compound & symmetry & functional & longest center-to-vertex distance in the Ni coordination polyhedron [Å] \\
\hline
NiAl3 & Pmmm & r2SCAN meta-GGA & 2.783 \\